Calculated properties

[r²SCAN+rVV10] cubic Si4C3Ge (P-43m) (remark: doubtful: it includes the strain energy of another functional's geometry): ΔEf = 0.2 eV per atom
[DFT (PBE)] trigonal NiAuCu2Sn4 (P3m1): ΔEf = -0.1 eV per atom
[PET-OMat-S (machine-learned potential)] GaAl2Sb2As (P3m1): ΔEf = -0.2 eV per atom
[MACE-MPA-0 (machine-learned potential)] hexagonal GaAlN2 (P-6m2): ΔEf = -0.8 eV per atom
[DFT (PBEsol)] orthorhombic ReFe3Ge8 (C222) (remark: doubtful: it includes the strain energy of another functional's geometry): ΔEf = -0.1 eV per atom
[PET-OMat-S (machine-learned potential)] tetragonal CuGaSn (I4mm): ΔEf = 0.1 eV per atom
[DFT (PBEsol)] cubic CrFeCoZn (F-43m): ΔEf = 0.2 eV per atom
[DFT (PBEsol)] NbWAl10 (R-3): ΔEf = -0.2 eV per atom
[MACE-MPA-0 (machine-learned potential)] trigonal PdCo2Si6 (P-3m1): ΔEf = -0.4 eV per atom
[DFT (PBEsol)] SnSiS4 (I-4): ΔEf = -0.5 eV per atom
[DFT (PBEsol)] rhombohedral ZrTiC (R3m) (remark: doubtful: it includes the strain energy of another functional's geometry): ΔEf = -0.7 eV per atom
[DFT (LDA)] Sr2AlNbO6 (P4/mmm): ΔEf = -3.4 eV per atom